DFT results

Crystal	Space group	System	Functional	Remark	Net spin moment of the cell [μB]	Largest spin moment on one atom [μB]
Ga7AlN8	Cm	Si substituting for N (site 2 of 6), 1 in 24	DFT (LDA)	-	1	0.435
ScGa2AlO6	R3	Zr substituting for Sc, 1 in 4	WC	doubtful	0.312	0.067
ScAl3O6	Cm, No. 8	neutral aluminum monovacancy (V_Al) (site 2 of 3), cell size N_atoms = 30	DFT (PBEsol)	-	3	0.505
CuAlSnO4	Imma, No. 74	neutral copper self-interstitial (Cu_i), cell size N_atoms = 28	DFT (PBEsol)	-	0.931	0.312